At the r²SCAN level, orthorhombic Zr6Co6Li2Ni (space group Immm) shows a mean distance from Ni to its 4 nearest neighbours of 2.481 Å.